Simulation summary

Compound & Symmetry & System & Functional & Remark & Δγ per 1% of sites (dilute random solution estimate) [mJ/m²] \\
\hline
Cu & Fm-3m & Mo on Cu's site at the extrinsic stacking fault on (111) & r²SCAN & this method missed its lab check & 3.9 \\